At the r2SCAN with HSE06 band edges level, P replacing S in Cu4Zr7S16 [R3m] (site 9b, x/a = 0.17, y/b = 0.83, z/c = 0.26) shows a transition level above valence band (+1/0) of 0.69 eV, a transition level below conduction band (+1/0) of 0.40 eV, a transition level above valence band (0/-1) of 0.77 eV and a transition level below conduction band (0/-1) of 0.32 eV.
According to r2SCAN+rVV10 with HSE06 band edges, I on Te's site in BaTe2 [I4/mcm] has a transition level above valence band (+1/0) of 0.15 eV, a transition level below conduction band (+1/0) of 0.97 eV, a transition level above valence band (0/-1) of 0.57 eV and a transition level below conduction band (0/-1) of 0.55 eV.
At the r2SCAN with HSE06 band edges level, Cl on O's site in magnesite (MgCO3) [R-3c] shows a transition level above valence band (+1/0) of 4.53 eV, a transition level below conduction band (+1/0) of 2.63 eV, a transition level above valence band (0/-1) of 5.58 eV and a transition level below conduction band (0/-1) of 1.58 eV.
According to RPA+ on HSE06's orbitals, diffusion of interstitial Ge in wurtzite aluminium nitride (q=0) (remark: r2SCAN's value in the smaller cell, where this and the later corrections are taken, differs from the larger cell's by 0.27 eV; this method missed its lab check) has a migration barrier (within the (0 0 1) plane) of 1.14 eV.